tetragonal Ag1 Ba2 Ga1 O4 (space group P4/mmm) by SevenNet-0 (machine-learned potential) → volume 17 Å³ per atom
Re2Se3Te (space group P3m1) by rev-vdW-DF2 → volume 21 Å³ per atom
Ru2Hf2C3 (space group C2/m), +2.25% uniaxial strain along [001] by r²SCAN → longest distance from Hf to its first shell of neighbours 2.304 Å, mean transverse strain -0.591 %
trigonal Al3 As6 Ga2 In1 (space group P3m1) by DD-r2SCANH → theoretical smallest direct gap 1.429 eV